Simulation summary

[r2SCAN + spin-orbit coupling] C2 Cr1 Sc1 [P63/mmc]: magnetic anisotropy constant = 0.072 MJ/m³, magnetic anisotropy energy = 0.019 meV per magnetic atom
[r2SCAN + spin-orbit coupling] Fe3 Sc1 Zr2 [P4/mmm]: magnetic anisotropy constant = 0.56 MJ/m³, magnetic anisotropy energy = 0.11 meV per magnetic atom